Hf2CuSb3 [P-4m2]; DFT-r2SCAN; net spin moment: 0.00 μ_B/atom
Ti3InB [Pm-3m]; DFT-r2SCAN; net spin moment: 0.00 μ_B/atom
BeO [No. 136]; DFT-r2SCAN; net spin moment: 0.00 μ_B/atom
Ag3AuHf20Sn12 [No. 162]; DFT-r2SCAN; net spin moment: 0.00 μ_B/atom
GaS6Sm3 [No. 36]; DFT-r2SCAN (remark: 4f moments left out); net spin moment: 0.00 μ_B/atom
PbGe2I6 [P-31m]; r2SCAN+rVV10; net spin moment: 0.00 μ_B/atom
NaYS4 [P4/nbm]; r2SCAN+rVV10; net spin moment: 0.00 μ_B/atom
Be2MgN2 [No. 164]; r2SCAN+rVV10; net spin moment: 0.00 μ_B/atom